transition-state theory on rev-vdW-DF2//r2SCAN+rVV10 gives the reaction Si-H* + InMe3 → Si-InMe2* + CH4 (ligand exchange on a hydrogen-ended surface) on H-terminated Si(110) (one H per surface Si atom) (1.25 nm² surface cell) (remark: not checked against measurements) a log10 of the rate constant of crossing the barrier in s⁻¹ (from the adsorbed state, 300 °C) of 2.3 and a log10 of the rate constant of crossing the barrier in s⁻¹ (from the adsorbed state, 400 °C) of 3.8.
DD-r2SCAN predicts that substitutional beryllium neighboring substitutional oxygen in diamond (carbon) (total spin moment of 1 μB in the -1 charge state and 0 μB in the -2 charge state) has a transition level above valence band (-1/-2) of 4.78 eV and a transition level below conduction band (-1/-2) of 0.81 eV.
HSE06 predicts that Fe on Y's site in cubic Y2O3 [Ia-3] (charge -2, spin 3/2, on the Y site with 6 O at a mean 2.28 Å, about C1 symmetry, nucleus: O with 1 Fe at 2.14 Å and 3 Y at 2.22 to 2.28 Å, 2.14 Å from the atom with the most spin) has a net p spin on the atom (in its PAW sphere) of 0.011 electrons.
DLPNO-CCSD(T)/CBS//B3LYP-D4 plus ωB97M-V/SMD solvation gives the breaking of the Si-N bond by HF2⁻(aq) in SiN_x modeled as the cluster Si(NH2)3-NH2 (no extra explicit H2O, [etchant] = 1 M, associative mechanism) (remark: this method missed its lab check; with so few waters the barrier may be far off; ωB97M-V's Si-N barriers are far below those from measured etch rates) a Gibbs energy barrier at 25 °C (largest rise from the reactants or any minimum reached first) of 72.9 kJ/mol and a log10 of the Eyring rate per bond in s⁻¹ (25 °C, 1 mol/L of etchant) of 0.0.
optB88-vdW on rev-vdW-DF2 geometries gives an ordered monolayer of the thiol C11H25NS (R-SH → RS* + ½ H2, R = 11-aminoundecyl) on pristine Ni(111) (3.85 molecules/nm², 1 per cell) (remark: not checked against measurements; noisy by about 0.05 eV) a work function of the uncoated surface of 5.39 eV.
r2SCAN on HSE06 geometries gives a scandium-for-hafnium substitution neighboring hydrogen at an interstitial site in ordered Hf0.5Zr0.5O2 [Pc] (polar orthorhombic phase, Hf and Zr in alternate (001) planes, charge +1, spin 1/2, about C1 symmetry, nucleus: Hf with 7 O at 2.02 to 2.26 Å, 2.26 Å from the atom with the most spin) a net spin on the atom (in its Voronoi cell) of -0.012 electrons.
LAK ΔSCF on r2SCAN geometries gives an In atom (with a share of the trapped electrons; neighbours O at 2.16, 2.21 and 2.33 Å; H at 1.91 Å; nearest metal Ga at 2.55 Å; 1.74 Å from the defect) at an O vacancy holding one H (charge -1; as H on metal; the missing O was bonded to 2 In, 1 Ga and 1 Zn; nearest metals In at 1.7 Å, Zn at 2.2 Å, Ga at 2.3 Å, In at 3.1 Å and Ga at 3.4 Å) in amorphous In-Ga-Zn-O (In:Ga:Zn = 2:3:1) (remark: not checked against measurements; a learned potential made the glass; it may ionize in a larger cell; metals trap two of the electrons, and in HSE06 such forms are almost never as stable as charge +1; without the cell's charged background, about 0.2 eV higher per unit of positive charge) a core-level In 3d binding-energy shift (relative to its element's mean in the defect-free film) of -0.47 eV.
PW6B95-D3(BJ)//ωB97X-D3(BJ) predicts that an intermediate in the gas-phase oxidative addition of N2H4 to MoI4 to give Mo(NH2)2I4 (spin multiplicity 3, containing both old and new bonds) (remark: not checked against measurements) has an enthalpy at 298 K relative to the separated reactants of -101.3 kJ/mol.
r2SCAN predicts that an O atom (bonded to 2 In and 2 Zn; 2.65 Å from the defect) at an O vacancy with one H 2.7 Å away (charge -1; as H on metal; the missing O was bonded to 1 In and 2 Zn; the metals nearest to the vacant site are Zn at 1.2 Å, Zn at 1.8 Å, In at 2.3 Å, Ga at 2.9 Å and Ga at 2.9 Å) in amorphous InGaZnO4 (a-InGaZnO4) (remark: such values missed their lab check; a learned potential made the glass; metals trap two of the electrons, and in HSE06 such forms are almost never as stable as charge +1) has a quadrupole coupling C_Q of ¹⁷O of 3.56 MHz and a field-gradient asymmetry η of 0.15.
r2SCAN predicts that a fluorine-for-oxygen substitution neighboring silicon on the hafnium site in zircon-type hafnium(IV) silicate (q = +1) (remark: such values missed their lab check; the frozen core may make Si's shifts 10 to 20% too large) has an initial-state Si 2p binding-energy shift from the perfect crystal (one atom 1.4 Å from the defect's centre) of 2.91 eV, an initial-state Si 2p binding-energy shift from the perfect crystal (one atom 3.0 Å from the defect's centre) of 0.91 eV, an initial-state Si 2p binding-energy shift from the perfect crystal (one atom 3.2 Å from the defect's centre) of 0.78 eV and an initial-state Si 2p binding-energy shift from the perfect crystal (one atom 4.2 Å from the defect's centre) of 0.82 eV.
LC-ωPBE-D3(BJ)/SMD//B3LYP-D4 gives the aqueous cleavage of the Si-O bond of Si(OH)2F-OSiH3 (a cluster model of SiO2) by water (no further explicit waters, etchant at 1 mol/L, associative path) (remark: this method missed its lab check; the change with temperature is unreliable) a log10 of the Eyring rate per bond in s⁻¹ (80 °C, in pure water) of -6.4 and a log10 of the Eyring rate per bond in s⁻¹ (160 °C, in pure water) of -3.8.
r2SCAN predicts that an O atom (bonded to 1 In, 1 Ga and 1 Zn; 3.38 Å from the defect) at an O vacancy with one H 2.6 Å away (charge -1; as H on metal; the missing O was bonded to 1 In and 2 Ga; the metals nearest to the vacant site are Ga at 1.4 Å, In at 1.9 Å, Ga at 2.1 Å, Zn at 3.1 Å and Ga at 3.4 Å) in amorphous In-Ga-Zn-O (In:Ga:Zn = 1:4:1) (remark: such values missed their lab check; a learned potential made the glass; metals trap two of the electrons, and in HSE06 such forms are almost never as stable as charge +1; the sign means little, as η is near 1) has a quadrupole coupling C_Q of ¹⁷O of 5.30 MHz and a field-gradient asymmetry η of 0.90.
r2SCAN-D4//ωB97X-D3(BJ) gives the gas-phase insertion ZrF4 + SiF2 → Zr(SiF3)F3 (remark: the same calculation in ωB97M-V missed its lab check on transition metals' reaction enthalpies; a species has a lower isomer) a reaction enthalpy at 298 K of -65.6 kJ/mol.
HISS + transition-state theory with a kT/h prefactor gives a regular Si-Si bond near the interface of SiO2 on Si(001) (model 3) (1.6 Å into the Si from interface 1, total charge 0, reaction: Si-Si + NH3 → Si-NH2 + H-Si) (remark: one path at one site in one model; not checked against measurements) a log10 of the zero-point-corrected forward rate per second (at 125 °C) of -22.7, a log10 of the zero-point-corrected forward rate per second (at 400 °C) of -7.9, a log10 of the zero-point-corrected reverse rate per second (at 125 °C) of -10.2 and a log10 of the zero-point-corrected reverse rate per second (at 400 °C) of -0.6.
PBEsol gives the Ru solute atom at the (110) surface of wolfram (W) [Im-3m] (Ru incorporated in the step-edge row by replacing one W, Ru–Ru spacing 8.2 Å along the step, steps running along [1-11] between 11.6 Å terraces on non-reconstructed vicinal (5 4 -1)) a height above the unrelaxed step edge of -0.24 Å, an offset from the unrelaxed step edge towards the lower terrace of -0.15 Å and a shortest Ru-W distance of 2.48 Å.
rev-vdW-DF2//r2SCAN+rVV10 predicts that the reaction Sn* + iPrOH(g) → Sn(OiPr)* + H* (on O) at a top Sn atom (originally bonded to 5 O) on bare rutile SnO2(110) (1.29 nm² cell) (remark: not checked against measurements; a state may be metastable; sensitive to the slab's thickness) has a reaction energy of the ligand's uptake of -1.87 eV.
ωB97X-D3(BJ) gives the gas-phase protolysis AlH(CH3)2 + H2O2 → AlH(CH3)(OOH) + CH4 a reaction entropy at 298 K and 1 bar of -37.7 J/(mol K) and a zero-point contribution to the reaction enthalpy of 3.5 kJ/mol.
ωB97M-V//ωB97X-D3(BJ) gives the gas-phase dissociation NbF5(thf)⁻ → NbF4(thf) + F⁻ (thf: tetrahydrofuran) (remark: not checked against measurements) a dissociation energy at 0 K of 3.45 eV.
PBEsol gives the band of the O-H stretch of weakly hydrogen-bonded OH bonded to Hf and Si (one mode per cell) at the reacting site after the step O-H* + O-Hf(OH)3* → (O)2Hf(OH)2* + H2O (earlier: HfCl4 binds at O-H and loses Cl as HCl, then H2O replaces the grafted group's Cl with OH, releasing HCl (three times)) on amorphous SiO2 with 4.1 OH/nm² (1.5 nm² supercell) (remark: such values missed their lab check in r2SCAN+rVV10; one small patch, and a learned potential made the glass; the product may have lower forms) a harmonic wavenumber of 3552 cm-1.
r2SCAN gives magnesium at an interstitial site in molybdenum monophosphide (MoP) [P-6m2] a Bader charge of Mg of 1.54 e, a magnetic moment of Mg of 0 μB, a relaxation volume of 16.9 Å³, a shortest Mg-P distance of 2.17 Å and a shortest Mg-Mo distance of 2.53 Å.
r2SCAN gives titanium disilicide (TiSi2) [Cmcm] (C49 (a < c < b), tension along [100] with the remaining stresses relaxed) a lowest phonon frequency (over a small supercell's wavevectors without the translations, negative if imaginary, at 10% tensile strain) of 3.54 THz and a lowest phonon frequency (over a small supercell's wavevectors without the translations, negative if imaginary, at 12.5% tensile strain) of 2.17 THz.
HSE06 ΔSCF predicts that a Ga atom (bonded to 3 N at 1.95 to 1.99 Å and 1 Ga at 2.84 Å; 1.9 Å from the defect's centre; 6.0 Å into the GaN from the interface at the Ga face (0001) of GaN) at an N vacancy (charge 0; spin moment 1 μB; 6.0 Å into the GaN from the interface at the N face (000-1) of GaN) in a stack of Si3N4 on the polar faces of GaN (remark: atoms' shifts narrowly missed their lab check; one small model of the interface; the mean of any spin-split line) has a core-level Ga 2p binding-energy shift (relative to the mean line inside the GaN without the defect) of -0.26 eV.
HSE06 on r2SCAN geometries predicts that the recoil ejection of Cl from the surface of hydroxylated α-Al2O3(0001), with 15.3 bridging OH per nm², then modified (added HCl: 0.7 per nm²) (kick along the outward normal to the Cl atom, which has no covalent bonds to the surface and is outermost, 1.37 nm² cell at 0 K) (remark: not checked against measurements; it's an ion on the surface but leaves neutral, so this includes moving an electron) has a frozen-atom removal energy (to take neutral Cl far away with every atom frozen) of 5.53 eV.
rev-vdW-DF2 gives the decomposition of HCOOH* to HCOO* + H* over Ru(10-15) in the presence of coadsorbed cyclopentadienyl (Cp) at 1.8 nm⁻² (1.69 nm² surface supercell) (remark: this method missed its lab check on clean surfaces' barriers) an activation barrier from the adsorbed reactant of 0.32 eV and a reverse activation barrier from the separately adsorbed products of 1.86 eV.
rev-vdW-DF2 predicts that the reaction SiHCl3* → SiCl3* + H* on Co/Si-terminated CoSi(100) precovered with 3.2 Me-amd per nm² (1.56 nm² cell, Me-amd: N,N'-dimethylacetamidinate) (remark: the layer has a lower arrangement that the search missed; a lower path may have been missed; the saddle is mainly another motion than the bond's breaking) has a Si-H distance in the transition state (breaking bond) of 1.60 Å, a magnitude of the transition state's imaginary frequency (rigid slab) of 82 cm-1, a net Bader charge on the adsorbate in the transition state of -0.24 e and a zero-point correction to the forward barrier of -0.07 eV.
LAK on r2SCAN geometries gives an O atom (bonded to 1 Ga and 3 Zn; 2.92 Å from the defect) at interstitial H (charge -1; as H on metal; nearest metals Zn at 1.6 Å, Ga at 2.2 Å, Ga at 2.6 Å, Ga at 3.0 Å and Zn at 3.1 Å) in amorphous In-Ga-Zn-O (In:Ga:Zn = 1:1:4) (remark: such values missed their lab check; a learned potential made the glass; usually not the lowest form at this charge; includes a lasting rearrangement of the glass) a quadrupole coupling C_Q of ¹⁷O of 2.25 MHz.
PBEsol on HSE06 geometries gives As on Ge's site next to N on O's site in rutile GeO2 [P42/mnm] (charge +1, spin 1/2, about Cs symmetry, nucleus: N with 1 As at 1.88 Å and 2 Ge at 1.93 to 1.97 Å, part of the defect and with the most spin) an isotropic ¹⁴N hyperfine coupling a of 23.1 MHz, an axial ¹⁴N hyperfine coupling b (A∥ = a + 2b) of 35.5 MHz, a quadrupole coupling eQVzz/h of ¹⁴N of 2.00 MHz and a net spin on the atom (in its Voronoi cell) of 0.746 electrons.
r2SCAN+rVV10//rev-vdW-DF2 predicts that CH3CH2C adsorbed on Al-terminated D023-ZrAl3(110) (remark: the same calculation in rev-vdW-DF2 missed its lab check) has a formation energy (against CH4(g) and H2(g)) of 2.73 eV.
ωB97X-D3(BJ) gives the reactant-side complex (gas-phase ligand exchange, AlH(C2H5)(CH3) + Zn(C2H5)2 → AlH(C2H5)2 + Zn(C2H5)(CH3)) (singlet spin state) an entropy at 298 K and 1 bar relative to the separated reactants of -196.0 J/(mol K), a Al-Zn distance (additional bond between the two reactants) of 2.52 Å, a Al-Zn Mayer bond order (additional bond between the two reactants) of 0.20, a H-Zn distance (additional bond between the two reactants) of 1.67 Å, a H-Zn Mayer bond order (additional bond between the two reactants) of 0.64 and a total Hirshfeld charge on the first reactant's atoms of -0.12 e.
LAK on r2SCAN geometries predicts that an O atom (bonded to 1 In and 3 Zn at 1.99 to 2.12 Å) in amorphous oxide of In and Zn in the atomic ratio 1:5 (quenched, defect-free, sample ID 6) (remark: such values missed their lab check; a learned potential made the glass) has a quadrupole coupling C_Q of ¹⁷O of -2.95 MHz.
r2SCAN predicts that a-SiO2 (1 OH : 6 Si) with a single Ir interstitial (-1 charge state, Fermi level at the middle of the gap, averaged over supercells using the most stable site in each) (remark: not checked against measurements; the glass is a bond-switching model) has a solution energy (against bulk Ir) of 4.72 eV and a solution energy (against a free Ir atom) of -2.38 eV.
rev-vdW-DF2 predicts that OOH on (111)-oriented rhodium with a preadsorbed MeCp density of 1.9 × 10¹⁴ cm⁻² (1.57 nm² surface supercell) (remark: an adsorbed state may be short-lived) has a net Bader charge on the adsorbate of -0.60 e, a work function change on adsorption of 0.23 eV and a highest harmonic wavenumber of the adsorbate of 3292 cm-1.